Calculated properties

In2GaBAlSb5 [#5] was studied in LDA (remark: doubtful: it includes the strain energy of another functional's geometry), where its energy of mixing from In2Ga2AlSb5 and In2B2AlSb5 in the C2221 structure equals -9.365 meV/atom.